Computed values

Heusler ZrCu2Al by PET-OMAD-S (machine-learned potential) -> bulk modulus 127 GPa
cubic boron phosphide, at 20 GPa by PBEsol -> bulk modulus 241 GPa; vs expt.: BP (F-43m) at ambient pressure: bulk modulus 172 GPa
Ti4FeRe3 (space group Im-3m) by PBEsol -> bulk modulus 236 GPa
B2NAs (space group P-4m2), -2% biaxial strain in the (001) plane by PBEsol -> bulk modulus 232 GPa